First-principles data

Crystal; Case; Theory; Remark; Result
splitting of the silicon model compound SiH2(SiH3)-SiH3 at the Si-Si bond by the OH⁻ anion in water; 3 additional explicit H₂O, etchant at 1 mol L⁻¹, associative reaction path; LC-ωPBE-D3(BJ)/SMD//B3LYP-D4; this method missed its lab check; "overall free-energy barrier ΔG‡ (25 °C, largest climb from the reactants or any earlier minimum) 72.1 kJ/mol; log10 of the Eyring rate constant per bond (s⁻¹) at 25 °C and 1 M etchant 0.2"
isolated neutral As–Pd diatomic system; lowest-lying state found, central collision (b = 0), energy in the centre-of-mass frame; scalar-relativistic CCSD(T); not checked against measurements; "closest-approach distance at 1000 eV 0.633 Å; closest-approach distance at 3000 eV 0.4577 Å"
HBr-adsorbed MgO(100) (surface density 5.7 HBr nm⁻², no preadsorbed species); 1.41 nm^2 surface supercell; r²SCAN+rVV10; "a rebuilt layer, which a real surface needn't reach; from a provisional projection"; "average O-Mg back-bond ICOHP before surface modification (bonds that stay intact, surface O that receives 1 added H) -1.45 eV; final-state average ICOHP of the unbroken back bonds to Mg of surface O atoms having 1 added H neighbours -1.18 eV"
Zn at the Σ5 [001] symmetric tilt grain boundary with (210) boundary plane in fcc Cu; solute coverage of 1.17 nm⁻²; r²SCAN; this method missed its lab check; E_seg at the most stable site (reference: most stable site in bulk Cu, negative = bound) -0.16 eV